Simulation summary

crystal & space group & case & method & remark & result \\
\hline
zirconium iron silicide Zr2FeSi2 & P4/mbm, no. 127 & (1 0 0) surface, 6.1 Å film & r2SCAN meta-GGA & - & surface energy 2.22 J/m² \\
D022 MoNi3 & I4/mmm & neutral Mo-on-Ni antisite (site 1 of 2), 36-atom cell & HSE06 hybrid DFT & - & density of states within about 0.4 eV of the Fermi level 0.539 states/eV per atom \\
ordered Sn0.25Ge0.5Si0.25Se1.75S0.25 & P1, no. 1 & - & WC & - & calculated band gap 1.77 eV \\
BeZnS2 & P-4m2 & Te substituting for S, 1 in 16 & HSE06 hybrid DFT & - & substitution energy 1.60 eV \\
Ag-Sn-Bi compound AgSnBi & I4mm, no. 107 & (1 0 0) surface, 8.4 Å film & HSE06 hybrid DFT & doubtful & density of states within about 0.2 eV of the Fermi level 0.385 states/eV per atom \\
ordered In0.4Al0.6Sb(1 0 0) surface & I-4m2, no. 119 & 8.9 Å film & AM05 & doubtful: it includes the strain energy of another functional's geometry & surface energy 0.51 J/m² \\
Ta4Nb3C7 & R-3m & - & DFT (PBEsol) & - & bulk modulus 334 GPa \\
Pb6S2SeTe3 & C2/m & (010) surface, 13.2 Å film & DFT (PBEsol) & - & surface energy 0.37 J/m² \\
V-Ru compound V8Ru & I4/mmm, no. 139 & (1 0 1) surface, 8.4 Å film & r2SCAN meta-GGA & - & surface energy 2.98 J/m² \\
ordered SrZn0.75Hg0.25O2 & R-3m, no. 166 & - & r2SCAN meta-GGA & - & volume 19.3 Å³ per atom \\
Ir-Rh-In compound IrRh2In4 & R-3m, no. 166 & (10-11) surface, 11.5 Å film & r2SCAN meta-GGA & - & density of states within about 0.2 eV of the Fermi level 0.576 states/eV per atom \\
In4Ga2PAs5 & C2, no. 5 & Sn on the In site (next to 3 As and 1 P), 1 in 12 & HSE06 hybrid DFT & doubtful: it includes the strain energy of another functional's geometry & substitution energy 1.12 eV \\
Ga4AlN2P3 & R3m, no. 160 & Ge on the Ga site (site 3 of 4), 1 in 12 & HSE03 & - & density of states within about 0.4 eV of the Fermi level 0.072 states/eV per atom \\
arsenic(III) telluride & - & neutral As antisite on the Te site (6-fold site) in a sheet, 35-atom cell, As-rich & MACE-MPA-0 (machine-learned potential) & - & formation energy 0.72 eV \\
lanthanum aluminum germanide LaAlGe2 & Cmcm, no. 63 & (0 0 1) surface, 4.7 Å film & HSE06 hybrid DFT & - & calculated band gap 0.00 eV \\
Mg-Hf-Ni compound MgHf2Ni2 & P4/mbm, no. 127 & (1 0 0) surface, 10.8 Å film & vdW-DF-cx & - & density of states within about 0.2 eV of the Fermi level 0.832 states/eV per atom \\
Pb6S2Se3Te & P-1, no. 2 & neutral Se vacancy (site 2 of 2), 36-atom cell & HSE12 & - & calculated widest gap near the Fermi level 0.753 eV; calculated gap between filled and empty levels 0.753 eV \\
V5Si & Cmmm & (100) surface, 6.1 Å film & r2SCAN meta-GGA & - & surface energy 2.71 J/m² \\
manganese iodide MnI4 & P-1, no. 2 & Fe on the Mn site, 1 in 6 & DFT-LDA & doubtful: the moment doesn't fit the electron count, so bands are partly filled on this k-mesh & calculated gap between filled and empty levels 0.000 eV \\
Ag-Zn-Al compound Ag3Zn4Al4 & P-1, no. 2 & (1 0 0) surface, 9.4 Å film & HSE06 hybrid DFT & doubtful: it includes the strain energy of another functional's geometry & surface energy 1.02 J/m² \\
HfNAt & - & P on the N site in a sheet, 1 in 8 & r²SCAN+D3(BJ) & doubtful & electron affinity 3.89 eV \\
Ta5Mo & Cmmm & (010) surface, 13.8 Å film & r²SCAN+rVV10+SOC & - & work function 4.95 eV \\
LiSbO2 & P21/m & - & PBEsol+D3(BJ) & doubtful: it includes the strain energy of another functional's geometry & formation energy -1.63 eV per atom \\
La-Au-Cu compound La2AuCu2 & P4/mbm, no. 127 & neutral Cu self-interstitial, 30-atom cell & mBEEF & - & density of states within about 0.4 eV of the Fermi level 0.708 states/eV per atom \\
Zr-Al-Pb compound Zr5AlPb2 & I4/mcm, no. 140 & - & DFT (PBEsol) & - & density of states within about 0.4 eV of the Fermi level 0.964 states/eV per atom; shear modulus (Hill average) 55.89 GPa; Young's modulus (Hill average) 143.5 GPa; elastic constant C11 203.1 GPa; elastic constant C12 86.89 GPa; elastic constant C13 62.64 GPa \\
Hf2ZrSnS8 & C2/m & - & r²SCAN+D3(BJ) & - & electron effective mass 0.57 electron masses \\
Ru-Rh-Co compound Ru3Rh2Co5 & P3m1, no. 156 & Au on the Co site (site 3 of 5), 20% Au & r2SCAN meta-GGA & - & spin polarisation near the Fermi level -6.49 %; largest spin moment on one atom 2.069 μB \\
yttrium gallium selenide Y2Ga2Se & R-3m, no. 166 & (11-20) surface, 8.2 Å film & r²SCAN-L & - & work function 3.64 eV \\
In4Ga2P3As3 & P-4m2, no. 115 & neutral As vacancy (next to 4 In), 24-atom cell, from the pure elements & PET-OMat-S+D3(BJ) (machine-learned potential) & - & formation energy 1.98 eV \\
ordered MgS0.5Te0.5(11-20) surface & R3m, no. 160 & 10.6 Å film & r²SCAN+D4+SOC & - & calculated band gap 2.68 eV \\
calcium magnesium zinc oxide CaMg6ZnO8 & P4/mmm, no. 123 & neutral Mg vacancy (site 3 of 3), 32-atom cell, from the pure elements & DFT (PBEsol) & - & formation energy 7.86 eV \\
Sr-Mg-Y compound SrMg5Y4 & P4/mmm, no. 123 & neutral Mg vacancy (site 2 of 3), 40-atom cell, from the pure elements & r2SCAN meta-GGA & - & formation energy 1.31 eV \\